* AgSb in P-1: DFT (r2SCAN) Ag-site V_zz 7.13 ×10²¹ V/m², EFG asymmetry parameter η at the Ag site 0.04, Sb-site V_zz -11.0 ×10²¹ V/m², EFG asymmetry parameter η at the Sb site 0.19, Sb quadrupolar coupling magnitude 144 MHz, position of the highest-frequency peak in the antimony NQR spectrum 42.9 MHz
* Zr3NiGa3 in C2/m: DFT (r2SCAN) Ni-site V_zz 3.71 ×10²¹ V/m², EFG asymmetry parameter η at the Ni site 0.40, Ni quadrupolar coupling magnitude 14.5 MHz, position of the highest-frequency peak in the nickel NQR spectrum 7.46 MHz
* K2Mo2O7 in C2/m: DFT (r2SCAN) K-site V_zz 0.82 ×10²¹ V/m², EFG asymmetry parameter η at the K site 0.93, K quadrupolar coupling magnitude 1.20 MHz, position of the highest-frequency peak in the potassium NQR spectrum 0.680 MHz, Mo-site V_zz 3.95 ×10²¹ V/m², EFG asymmetry parameter η at the Mo site 0.26
* LiTl2GeCl5 in Cmc2_1: r²SCAN+rVV10 Li-site V_zz 0.098 ×10²¹ V/m², EFG asymmetry parameter η at the Li site 0.15, Li quadrupolar coupling magnitude 0.094 MHz, position of the highest-frequency peak in the lithium NQR spectrum 0.047 MHz, Ge-site V_zz -6.35 ×10²¹ V/m², EFG asymmetry parameter η at the Ge site 0.28
* trinickel boride in Cmcm: DFT (r2SCAN) B-site V_zz -0.23 ×10²¹ V/m², EFG asymmetry parameter η at the B site 0.27, B quadrupolar coupling magnitude 0.227 MHz, position of the highest-frequency peak in the boron NQR spectrum 0.115 MHz
* Sc3AsS in Pnma: DFT (r2SCAN) As-site V_zz 6.53 ×10²¹ V/m², EFG asymmetry parameter η at the As site 0.29, As quadrupolar coupling magnitude 49.1 MHz, position of the highest-frequency peak in the arsenic NQR spectrum 24.9 MHz, S-site V_zz 2.60 ×10²¹ V/m², EFG asymmetry parameter η at the S site 0.07
* Ca2AgGa7 in P4mm: DFT (r2SCAN) Ag-site V_zz -8.07 ×10²¹ V/m², EFG asymmetry parameter η at the Ag site 0.00
* Na2MnTiS4 in P2/m: DFT (r2SCAN) Mn-site V_zz 2.20 ×10²¹ V/m², EFG asymmetry parameter η at the Mn site 0.03, Mn quadrupolar coupling magnitude 17.5 MHz, position of the highest-frequency peak in the manganese NQR spectrum 5.26 MHz, Ti-site V_zz 0.90 ×10²¹ V/m², EFG asymmetry parameter η at the Ti site 0.88
* SrPdGeO5 in C2/c: DFT (r2SCAN) Sr-site V_zz 12.8 ×10²¹ V/m², EFG asymmetry parameter η at the Sr site 0.18, Sr quadrupolar coupling magnitude 94.7 MHz, position of the highest-frequency peak in the strontium NQR spectrum 15.7 MHz, Ge-site V_zz 2.62 ×10²¹ V/m², EFG asymmetry parameter η at the Ge site 0.10
* Ca4AlTi3Si4O19F in P-1: DFT (r2SCAN) F-site V_zz 8.98 ×10²¹ V/m², EFG asymmetry parameter η at the F site 0.57
* ZnBe2S3 in Fdd2: DFT (r2SCAN) Zn-site V_zz 0.73 ×10²¹ V/m², EFG asymmetry parameter η at the Zn site 0.28, Zn quadrupolar coupling magnitude 2.17 MHz, position of the highest-frequency peak in the zinc NQR spectrum 0.640 MHz
* Rb3NaCe3S8 in R-3m: r²SCAN+rVV10 Rb-site V_zz -5.04 ×10²¹ V/m², EFG asymmetry parameter η at the Rb site 0.75, Rb quadrupolar coupling magnitude 16.3 MHz, position of the highest-frequency peak in the rubidium NQR spectrum 8.87 MHz, Na-site V_zz 0.45 ×10²¹ V/m², EFG asymmetry parameter η at the Na site 0.00